According to PBE, double perovskite MgCa<sub>2</sub>TeO<sub>6</sub> has a calculated bandgap of 3.01 eV.
According to r2SCAN, VCo<sub>2</sub>N<sub>3</sub> (No. 36) has a site magnetic moment (max.) of 2.03 μ_B, a magnetisation μ<sub>0M</sub> of 0.00 T and a FM stabilisation energy against the most favourable competing order of -162 meV per magnetic atom.
According to r²SCAN+rVV10, VCu<sub>2</sub>KS<sub>4</sub> (No. 40) has a mass density of 3.35 g/cc, a decomposition energy ΔE<sub>d</sub> (compound minus competing phases) of -9 meV/atom and a cohesive energy of the solid of 4.26 eV per atom.
At the r²SCAN+rVV10 level, HfCu<sub>2</sub>Cl<sub>4</sub>F<sub>2</sub> (No. 69) shows a bulk elastic modulus of 25 GPa.